RbNaCd2Cl6 [C2/c] | r2SCAN+rVV10 | formation energy -1.66 eV/atom
VFeIr$_2$ [P4/mmm] | r²SCAN | formation energy -0.40 eV/atom